DFT results

Q: What does HSE12 give for a free-standing 2D crystal of In2Po5 (space group C2/m) (1L)?
A: The electron affinity (EA) is 3.45 eV.